DFT results

monoclinic C5Si3 [Pm, #6] | r2SCAN meta-GGA | min. optical phonon freq. at Γ (imag. as negative): 281.1 cm⁻¹
tetragonal ZnMgTe2 [P-4m2, #115] | MACE-MPA-0 (machine-learned potential) | min. optical phonon freq. at Γ (imag. as negative): 42.46 cm⁻¹
rhombohedral HfLa2MgO6 [R-3, #148], keeping the MgLa2GeO6 lattice | DFT (PBEsol) | min. optical phonon freq. at Γ (imag. as negative): -75.20 cm⁻¹ | one-third of the trace of the high-frequency dielectric tensor: 4.863 | direction-averaged n(0): 2.205 | extraordinary minus ordinary refractive index: -0.095
rhombohedral AgBa2NaBr6 [R3, #146], P = 0.5 GPa | DFT (PBEsol) | min. optical phonon freq. at Γ (imag. as negative): 41.75 cm⁻¹ | one-third of the trace of the high-frequency dielectric tensor: 3.564 | direction-averaged n(0): 1.888 | extraordinary minus ordinary refractive index: -0.030
orthorhombic RbH2I [Pmmn, #59] | rVV10 | min. optical phonon freq. at Γ (imag. as negative): -188.5 cm⁻¹
tetragonal CuAgV2 [P4mm, #99] | PET-MAD-S 1.6 (machine-learned potential) | min. optical phonon freq. at Γ (imag. as negative): 146.1 cm⁻¹
rhombohedral Sc2TeSe [R3m, #160] | DFT (PBEsol) | min. optical phonon freq. at Γ (imag. as negative): 127.3 cm⁻¹
InAlSb2 [P3m1], -0.75% biaxial strain in the (0001) plane | r2SCAN meta-GGA | min. optical phonon freq. at Γ (imag. as negative): 40.04 cm⁻¹ | average lattice thermal conductivity at 300 K: 16.84 W/mK | phonon thermal conductivity κ_ph in the plane normal to c at 300 K: 18.41 W/mK | c-axis component of the lattice thermal conductivity tensor at 300 K: 13.70 W/mK | κ_l,avg (300 K, no isotope scattering): 17.02 W/mK
YZr2N3 [I4/mmm], +1% biaxial strain in the (001) plane | HSE06 hybrid DFT | min. optical phonon freq. at Γ (imag. as negative): 179.5 cm⁻¹
tetragonal ZnIrBa2N [P4/mmm, #123] | HISS | min. optical phonon freq. at Γ (imag. as negative): 33.65 cm⁻¹
tetragonal Mg5S4Te [I-4m2, #119], (001) biaxial strain, ε = +0.75% | r2SCAN meta-GGA | min. optical phonon freq. at Γ (imag. as negative): 55.38 cm⁻¹
rhombohedral GaAlSrB2O7 [R3, #146], (0001) biaxial strain, ε = +3% | r2SCAN meta-GGA | min. optical phonon freq. at Γ (imag. as negative): 40.29 cm⁻¹
TiSiC2 [P3m1] | r2SCAN meta-GGA | min. optical phonon freq. at Γ (imag. as negative): 207.9 cm⁻¹ | average lattice thermal conductivity at 300 K: 101.0 W/mK | phonon thermal conductivity κ_ph in the plane normal to c at 300 K: 118.2 W/mK | c-axis component of the lattice thermal conductivity tensor at 300 K: 66.78 W/mK | κ_l,avg (300 K, no isotope scattering): 109.2 W/mK
orthorhombic FeScO3 [Amm2, #38], keeping the TiFeO3 lattice | r2SCAN meta-GGA | min. optical phonon freq. at Γ (imag. as negative): 158.9 cm⁻¹
monoclinic PbCaSr2Te4 [P2/m, #10], +1% uniaxial strain parallel to [001] | r2SCAN meta-GGA | min. optical phonon freq. at Γ (imag. as negative): 41.21 cm⁻¹ | one-third of the trace of the high-frequency dielectric tensor: 7.003 | direction-averaged n(0): 2.646
cubic SnFeMnNb [F-43m, #216] | HISS | min. optical phonon freq. at Γ (imag. as negative): 194.0 cm⁻¹
trigonal InBaP [P3m1, #156] | DFT (PBEsol) | min. optical phonon freq. at Γ (imag. as negative): 91.35 cm⁻¹ | average lattice thermal conductivity at 300 K: 3.392 W/mK | phonon thermal conductivity κ_ph in the plane normal to c at 300 K: 3.512 W/mK | c-axis component of the lattice thermal conductivity tensor at 300 K: 3.153 W/mK | κ_l,avg (300 K, no isotope scattering): 3.399 W/mK
tetragonal Sn2ZnZr [P4/mmm, #123] | r2SCAN meta-GGA | min. optical phonon freq. at Γ (imag. as negative): 65.37 cm⁻¹
rhombohedral NbB3 [R-3m, #166], keeping the MoB3 lattice | r2SCAN meta-GGA | min. optical phonon freq. at Γ (imag. as negative): 244.3 cm⁻¹
MnCo4Ga3 [R-3m] | PET-OMat-S (machine-learned potential) | min. optical phonon freq. at Γ (imag. as negative): 126.0 cm⁻¹
alpha-ThSi2-type lanthanum disilicide | PET-OMat-S (machine-learned potential) | min. optical phonon freq. at Γ (imag. as negative): 107.8 cm⁻¹
rhombohedral Zn4CdS3Te2 [R3m, #160], (11-20) plane strained biaxially by +1.5%, remaining dimensions unchanged | DFT (PBEsol) | min. optical phonon freq. at Γ (imag. as negative): 29.12 cm⁻¹
orthorhombic Cu4CdCaO6 [Pmm2, #25] | r2SCAN meta-GGA | min. optical phonon freq. at Γ (imag. as negative): 77.92 cm⁻¹
tetragonal SnCuHf2 [P4/mmm, #123] | optPBE-vdW | min. optical phonon freq. at Γ (imag. as negative): 89.33 cm⁻¹